Q: What does RPBE ΔSCF on r2SCAN+rVV10 geometries give for a surface Ru atom (bonded to 6 Al and 4 Ru, and to C of the adsorbate; level with the adsorbate-free surface's top heavy atom) beside reacted hexafluorobutadiene (split into 3 × F (on Al and Ru) and C4F3 (on Al and Ru)) on bare, unpassivated (110) RuAl (coverage 1.00 per nm²) (remark: its lab check passed, but had no case like this; its calibration, in a metal, may not carry over; other products may be lower)?
A: The Ru 3d5/2 binding energy (referenced to the Fermi level, calibrated to one measured line) is 279.20 eV.